When a silver-for-hafnium substitution in monoclinic hafnium dioxide (charge 0, spin 1/2, about C1 symmetry, nucleus: Hf with 7 O at 2.07 to 2.16 Å, 2.07 Å from the atom with the most spin) is calculated with DD-PBE0 on HSE06 geometries, the local spin population from Voronoi analysis is -0.016 electrons.